First-principles data

| Formula | Symmetry | System | Functional | Remark | Result |
|---|---|---|---|---|---|
| ordered Hf0.5Zr0.5O2 | Pc, #7 | interstitial arsenic (As_i) diffusion, an ordered alloy, path: the lowest for long-range travel along one line, charge -1 | r2SCAN | not checked against measurements | diffusion energy barrier 0.64 eV |
| Pb-doped, O-deficient tetragonal Hf0.5Zr0.5O2 (P42/nmc) with Pb on 6.25% of cation sites and compensating vacancies on 3.12% of O sites | - | stress-free, one quasi-random Hf15Zr15Pb2O62 cell | PBEsol | the same calculation in r2SCAN+rVV10 missed its lab check; the tetragonal cell is distorted, and is tetragonal only on average | energy difference from the polar Pca2_1 phase, E − E(Pca2_1) 5.7 meV per formula unit |
| beryllium-doped Hf0.5Zr0.5O2 in the polar Pca2_1 phase, Be on 3.12% of cation sites with compensating V_O on 1.56% of O sites | - | stress-free, one quasi-random Zr16Hf15BeO63 cell, uniform polarization reversal with the polar and spacer layers swapping roles | LDA | not checked against measurements | E_reversed − E_initial (dopants fixed in place) 6.0 meV per formula unit; c-axis spontaneous polarization, half the polarization change on switching 50.1 μC cm⁻² |
| zinc-blende SiGe | F-43m | interstitial C, an ordered alloy, charge -1, spin 1/2, about Cs symmetry, nucleus: Ge with 4 Si at 2.37 to 2.40 Å, 3.72 Å from the atom with the most spin, mean of 2 alike | HSE06 | - | site spin magnetisation (Voronoi-cell integration) 0.027 electrons; s-projected spin magnetization within the atom's PAW sphere 0.004 electrons; PAW-sphere p spin population of the atom 0.009 electrons; d contribution to the site's PAW-sphere spin magnetisation 0.002 electrons |